Simulation summary

crystal	symmetry	functional	result
PbCd2Se2Te	P3m1	r2SCAN meta-GGA	density 7.443 g/cm³; lattice constant a 4.219 Å; mean distance from the Cd site to its 6 nearest neighbours 2.921 Å
ScNi7O12	Im-3	r2SCAN meta-GGA	density 6.011 g/cm³; mean distance to the nearest neighbour 1.894 Å; lattice constant a 7.100 Å; mean distance from the Sc site to its 12 nearest neighbours 2.477 Å